DFT results

r2SCAN + Boltzmann transport run on B6Nb5 (Cmmm), with b the longer of the a and b axes (remark: this method missed its lab check) finished: phonon-limited resistivity at 373 K (along a) = 15.0 μΩ cm, phonon-limited resistivity at 373 K (along b) = 16.7 μΩ cm, phonon-limited resistivity at 373 K (along c) = 19.0 μΩ cm, phonon-limited resistivity at 373 K (averaged over directions) = 16.7 μΩ cm
r2SCAN + SOC + Boltzmann transport run on Au3Hf (Pmmn), with b the longer of the a and b axes (remark: the same calculation in r2SCAN missed its lab check) finished: phonon-limited resistivity at 373 K (along a) = 30.9 μΩ cm, phonon-limited resistivity at 373 K (along b) = 21.5 μΩ cm, phonon-limited resistivity at 373 K (along c) = 49.1 μΩ cm, phonon-limited resistivity at 373 K (averaged over directions) = 30.2 μΩ cm